Computed values

crystal  space group  case  method  remark  energy relative to the P31c structure [meV/atom]
β-silicon nitride  P6_3/m  relaxed from P63/m  TPSS  doubtful: it includes the strain energy of another functional's geometry  -0.20